With CCSD(T) at the basis limit, we obtain for the formation of H3Si–InI–SnH3 from InI and H3Si–SnH3 by insertion an insertion barrier height of 141.67 kJ/mol, a ΔE_r of -8.53 kJ/mol and a S–T gap of the attacking species of 289.02 kJ/mol.
Calculations on the formation of H3Si–BCl–SiH2Cl from BCl and H3Si–SiH2Cl by insertion with MP2 (Psi4) yield an insertion barrier height of 13.40 kJ/mol, a ΔE_r of -234.48 kJ/mol and a S–T gap of the attacking species of 217.95 kJ/mol.
With r²SCAN (PySCF), we obtain for the formation of H3C–BCl–SiH3 from BCl and H3C–SiH3 by insertion an insertion barrier height of 58.67 kJ/mol, a ΔE_r of -273.17 kJ/mol and a S–T gap of the attacking species of 184.82 kJ/mol.
Calculations on the formation of H3Si–GeH2–GeH3 from GeH2 and H3Si–GeH3 by insertion with CCSD(T) at the basis limit yield an insertion barrier height of 11.43 kJ/mol, a ΔE_r of -182.35 kJ/mol and a S–T gap of the attacking species of 112.28 kJ/mol.
Calculations on the formation of H3Si–SiHF–SH from SiHF and H3Si–SH by insertion with MP2 (PySCF) yield an insertion barrier height of -5.61 kJ/mol and a ΔE_r of -205.21 kJ/mol.
Calculations on the formation of H3C–CCl(SH)–GeH3 from CCl(SH) and H3C–GeH3 by insertion with r²SCAN (PySCF, basis: jun-cc-pV(Q+d)Z) yield an insertion barrier height of 81.82 kJ/mol, a ΔE_r of -236.01 kJ/mol and a S–T gap of the attacking species of 62.14 kJ/mol.
With CCSD(T) at the basis limit, we obtain for the formation of H3C–Si(SiH3)2–SiH3 from Si(SiH3)2 and H3C–SiH3 by insertion an insertion barrier height of 34.55 kJ/mol, a ΔE_r of -221.65 kJ/mol and a S–T gap of the attacking species of 46.36 kJ/mol.
With r²SCAN (Psi4), we obtain for the formation of H3C–SiH2–SiH3 from SiH2 and H3C–SiH3 by insertion an insertion barrier height of 16.34 kJ/mol, a ΔE_r of -243.58 kJ/mol and a S–T gap of the attacking species of 47.08 kJ/mol.